Calculated properties

- α-quartz SiO2(0001) with 9.7 geminal silanols per nm², etch step (*O)SiF3 + H2O(g) → *OH + SiF3(OH)(g) (H2O breaking the last Si-O back bond; once the site has reacted with 1 HF), 1.44 nm² cell: r2SCAN+rVV10 (remark: this method missed its lab check on barriers) activation barrier (from the adsorbed state) 1.28 eV, transition-state energy (relative to the separated reactants) 0.77 eV, reverse barrier (from the adsorbed products) 1.15 eV, overall barrier (largest rise from any state to a later one, desorption included) 1.28 eV
- stepped Si(001)-2x1:H surface, SB steps, rebonded edge structure, reaction Si3H8(g) + H* → SiH3* + Si2H6(g) (exchange with a surface group; the molecule's Si atom gives one of its own H atoms to the leaving group, and takes the surface's) at a surface Si atom that is rebonded to a step, 4.73 nm² cell: ωB97M-V//r2SCAN+rVV10 (remark: not checked against measurements; a lower path may exist) activation barrier (from the adsorbed state) 1.95 eV, transition-state energy (relative to the separated reactants) 1.33 eV, reverse barrier (from the adsorbed products) 2.01 eV, overall barrier (largest rise from any state to a later one, desorption included) 1.95 eV